ordered BaSe₀.₇₅S₀.₂₅ [Pm3̄m] by PET-OMat-S (machine-learned potential) -> heat of formation -2.05 eV/atom
ordered Sn₀.₂₅Si₀.₇₅(010) [Fmm2], d_slab = 9.6 Å, hydrogen termination by GGA-PBEsol -> theoretical band gap Eg 0.72 eV
Ni5Li4Ga [P4/m] by GGA-PBE -> a 6.199 angstrom, unit-cell parameter c 2.958 angstrom, volumetric mass density 5.710 g/cm3, average nearest-neighbor distance 2.444 angstrom, shortest interatomic contact 2.438 angstrom
TlAlPAs(112̄0) [P3m1], d_slab = 6.2 Å by GGA-PBEsol -> surface energy 0.51 J m⁻²
Ta₃Mo₅ [Im3̄m] by LDA -> K0 265 GPa
ordered In₀.₅Al₁.₅O₃ [R3] by GGA-PBE -> electron band mass 0.38 mₑ
Ga2AlP3 [P3m1], neutral Ga vacancy (site 2 of 2), 24-atom cell by GGA-PBE (remark: doubtful: the moment doesn't fit the electron count, so bands are partly filled on this k-mesh) -> total spin magnetic moment of the cell 0.839 μB, maximum spin magnetic moment on a single atom 0.180 μB
TiGeSi(010) [Fdd2], d_slab = 6.4 Å by WC -> work function 3.99 eV
Ga₃Al₃N₅P [P3m1], Cd_Ga (site 2 of 3), on 1 of 9 sublattice sites by GGA-PBE -> substitution energy 1.20 eV
PtNiGeSi [P21], (100) surface, 4.9 Å film by GGA-PBE -> density of electronic states g(E) within roughly 0.2 eV on either side of the Fermi level 0.359 states/eV per atom
ZrTiSi2 [Pmn21], neutral Si vacancy (next to 2 Si, 3 Ti and 4 Zr), 32-atom cell, from the pure elements by PET-OMAD-S (machine-learned potential) -> E_f 2.55 eV
Ag₂CS₃ [Cmc2₁] by SevenNet-0 (machine-learned potential) -> cell volume per atom 20.7 A^3/atom
gamma''-NbNi3 [I4/mmm], (100) surface, 5.4 Å film by vdW-DF-C09 -> work function 4.27 eV
TiSiC2 [P63mc], (10-10) surface, 11.2 Å film by GGA-PBE -> electron affinity χ 4.38 eV
MoGaAs [Fmm2], under +0.8% of biaxial strain in the (110) plane by GGA-PBEsol -> a 4.627 angstrom, cell parameter along the b axis 4.675 angstrom, unit-cell parameter c 8.398 angstrom
rocksalt MgSe, V_Mg⁰, 54-atom host supercell by r²SCAN -> average outward relaxation of the first-neighbor shell around the defect 0.068 angstrom, maximum host-atom displacement 0.068 angstrom
W₅Mo₂ [C2/m] by GGA-PBE -> cell volume per atom 16.0 A^3/atom
Si₅C [P6̄m2] by rev-vdW-DF2 -> density of electronic states g(E) within roughly 0.4 eV on either side of the Fermi level 0.135 states/eV per atom
MgCo₃O₄ [P2/m] by GGA-PBEsol -> a 3.028 angstrom, cell parameter along the b axis 2.863 angstrom, unit-cell parameter c 8.284 angstrom
HfTi₅N₆ [C2/m] by GGA-PBEsol -> density of electronic states g(E) within roughly 0.4 eV on either side of the Fermi level 0.401 states/eV per atom
C15 HfMo₂, V_Hf⁰, 24-atom host supercell by r²SCAN -> average outward relaxation of the first-neighbor shell around the defect -0.005 angstrom, maximum host-atom displacement 0.007 angstrom
CsK2ScV2O8 [P-3m1] by GGA-PBE (remark: doubtful) -> orientationally averaged effective hole mass (harmonic average) 3.073 mₑ
Fe₂Cu₄PtNi [Amm2] by GGA-PBEsol -> cell volume per atom 11.9 A^3/atom
Lu₂LaYB₁₆ [Pm] by LDA (remark: doubtful: it includes the strain energy of another functional's geometry) -> enthalpy of mixing ΔH_mix from the Pmc21 end members LuLaB₈ and LuYB₈ 2.321 meV/atom
ordered InP₀.₆As₀.₄ [I4̄m2] by SevenNet-0 (machine-learned potential) -> C44 26.81 GPa, Hill-averaged Poisson ratio 0.298, calculated Vickers hardness (empirical relation) 3.706 GPa, polycrystalline longitudinal sound velocity 4.157 km s⁻¹, polycrystalline transverse sound velocity 2.230 km s⁻¹, Debye characteristic temperature from elastic data 245.7 K
MnFeNi [P3m1] by GGA-PBEsol -> softest optical mode frequency at q = 0 (negative if unstable) 122.2 cm^-1
ordered Ga₀.₂Al₀.₈P [I4̄], Ge_P (next to 4 Al), on 1 of 15 sublattice sites by r²SCAN (remark: doubtful: it includes the strain energy of another functional's geometry) -> substitution energy 2.83 eV
As2Si3O9 [P63/m], sheet, 2 layers by PET-OMAD-S+D3(BJ) (machine-learned potential) -> cleavage energy Ecl 0.65 J m⁻²
BiSbSeTe₂ [R3m], two-dimensional crystal, 1-layer slab by HSE06@PBE (remark: doubtful) -> valence band maximum below the vacuum level 5.39 eV
GaAl5PAs5 [Pm], neutral Ga-on-Al antisite (site 1 of 5), 24-atom cell by GGA-PBE -> average outward relaxation of the first-neighbor shell around the defect 0.009 angstrom, maximum host-atom displacement 0.010 angstrom
IrNi₂Cu(110) [Pmmm], d_slab = 4.2 Å by LDA -> theoretical band gap Eg 0.00 eV
CoCuAl [F-43m], Zn substituting for Al, 12.5% Zn by r²SCAN (remark: doubtful: the cells may differ in a second way, such as a distortion that only some of them made, so their differences needn't come from the stated change) -> a 5.587 angstrom, mean dopant–neighbour distance over the 4 closest atoms 2.374 angstrom, relative change in volume per atom 2.540 %